{"formula": "ZB GaAs", "case": "uniaxially strained by +3.6% along [111], zero transverse strain", "xc": "N12-SX", "calculated smallest valence-to-conduction band gap at the same k-point [eV]": 0.970, "strain-induced change in total energy [meV per atom]": 18.33, "axial stress under uniaxial loading (tensile positive) [GPa]": 6.112, "experiment": "unstrained GaAs (F-43m): band gap 1.42 eV (300 K, bulk)"}
{"formula": "CaRhGa", "sg": "P4/nmm", "xc": "MACE-MPA-0 (machine-learned potential)", "lowest optical-branch frequency at the BZ center (negative for an imaginary mode) [cm-1]": 98.57}
{"formula": "InMoO4F", "sg": "C2/m", "xc": "PBEsol", "remark": "without LO-TO splitting", "top zone-centre optical mode [cm-1]": 976}
{"formula": "CdZn2S2Te", "sg": "Imm2", "xc": "HSE06", "calculated band gap [eV]": 1.5}
{"formula": "Y2AlInO6", "sg": "Cm", "xc": "MACE-MPA-0 (machine-learned potential)", "ΔEf [eV atom⁻¹]": -3.1}
{"formula": "Lu2InSn3O6", "sg": "C2/m", "case": "-3% isotropic strain within the (010) plane", "xc": "PBEsol", "near-Fermi-level density of states (DOS, window half-width ≈ 0.4 eV) [states/eV per atom]": 0.132, "⟨σ∥⟩ (tension positive) [GPa]": -7.017}
{"formula": "Zn3CoN", "sg": "P4/mmm", "case": "+1% uniaxial strain along [001]", "xc": "PBEsol", "V/N [A^3/atom]": 12}
{"formula": "SnGeSi4", "sg": "Imm2", "xc": "r²SCAN", "ΔEf [eV atom⁻¹]": 0.1}